We ran PBEsol on a (110)-oriented chalcopyrite CdSnAs2 surface (8.7 Å thick film) and found that its electron affinity is 4.35 eV. Experimentally, CdSnAs2 (I-42d) has an electron affinity of 4.9 eV.
When a (010)-oriented AlTaO4 surface (C2/c) (15.0 Å thick film) is calculated with PBEsol, the ionization energy is 7.03 eV.
We ran PBE+D3(BJ) on HfSSe (C2/m) and found that its hole mass (harmonic mean over directions) is 0.278 m_e.
We ran PBE on a (110)-oriented zinc-blende AlP surface (F-43m) (13.6 Å thick film) and found that its ionization energy is 5.71 eV.
We ran PET-OMat-S (machine-learned potential) on a (001)-oriented rock-salt CsI surface (3.8 Å thick film) and found that its surface energy is 0.08 J/m².
We ran r2SCAN+D3(BJ) on the (100) surface of α-cristobalite SiO2 (P43212) (7.6 Å film) and found that its ionization energy is 8.47 eV. Experimentally, SiO2 (amorphous) has an ionisation energy of 9.4 eV.
We ran r2SCAN+rVV10 on a (010)-oriented Hf4CN surface (Cmmm) (7.6 Å thick film) and found that its density of states within about 0.2 eV of the Fermi level is 0.742 states/eV per atom.
When a (001)-oriented MgHf2O5 surface (Cmcm) (5.2 Å thick film) is calculated with HSE06@PBE, the ionization energy is 6.69 eV.
When the (110) surface plane of roquesite (CuInS2) (3.9 Å thick film) is calculated with PBE, the electron affinity is 4.05 eV. In experiments on CuInS2 (chalcopyrite, I-42d), the electron affinity is 4.04 eV.
We ran PBE on Pb4HfZr3O12 (I4mm) (remark: doubtful: it includes the strain energy of another functional's geometry) and found that its energy of mixing from PbHfO3 and PbZrO3 in the P4mm structure is 1.039 meV/atom.
We ran vdW-DF-C09 on the Bi_Sn defect in berndtite (SnS2) (P-3m1) (-2.4% biaxial strain in the (0001) plane, 1/9 doping) (remark: doubtful: it includes the strain energy of another functional's geometry) and found that its substitution energy is 1.55 eV.
When a two-dimensional structure of TlGa3Ge4Te4 (Cm) (1-layer) is calculated with revPBE+D3(BJ) (remark: doubtful: it includes the strain energy of another functional's geometry), the formation energy is -0.04 eV per atom.